{"compound": "Zn2CdMgO4", "space_group": "Pm, No. 6", "method": "TPSS", "remark": "doubtful: it includes the strain energy of another functional's geometry", "ΔHf [eV atom⁻¹]": -1.62}
{"compound": "BaHCl", "space_group": "P4/nmm", "system": "neutral Cl vacancy, 24-atom cell", "method": "HSE06@PBE", "computed width of the largest electronic gap close to EF [eV]": 3.251, "computed E_gap (HOMO-LUMO) [eV]": 1.068, "total spin magnetic moment of the cell [μ_B]": 1, "highest spin moment of any atom [μ_B]": 0.015}
{"compound": "PdSeS", "space_group": "P2_1/c, No. 14", "system": "neutral missing palladium atom (site 2 of 2), relative to the pure elements, supercell of 24 atoms", "method": "PET-OMat-S (machine-learned potential)", "remark": "doubtful: it includes the strain energy of another functional's geometry", "E_f [eV]": 1.39}
{"compound": "Sc2VN3", "space_group": "P-3m1", "system": "(10-10) surface, 5.2 Å film", "method": "DFT-LDA", "mean nearest-neighbour distance [angstrom]": 1.964, "slab thickness between the outermost nuclei [angstrom]": 4.066, "min. internuclear distance [angstrom]": 1.824}
{"compound": "ordered Ga0.2Al0.8N", "space_group": "C2/m, No. 12", "system": "(100) slab, thickness t = 4.2 Å", "method": "GGA-PBE", "mean nearest-neighbour distance [angstrom]": 1.818, "slab thickness between the outermost nuclei [angstrom]": 3.127, "min. internuclear distance [angstrom]": 1.762}
{"compound": "CsCl-type SiCo", "space_group": "Pm-3m", "system": "(110) surface, 9.8 Å film", "method": "GGA-PBE", "WF [eV]": 4.83, "experimental value": "SiCo (P213): work function 4.87 eV (polycrystal)"}
{"compound": "B4N3P", "space_group": "R-3m, No. 166", "system": "atomically thin sheet, 3-layer slab", "method": "PBE+D3(BJ)", "remark": "doubtful", "E_vac − E_VBM [eV]": 5.76}
{"compound": "ordered Ga0.5Al0.5", "space_group": "Aem2, No. 39", "system": "(100) slab, thickness t = 18.3 Å", "method": "DFT-LDA", "surface energy [J/m2]": 0.93}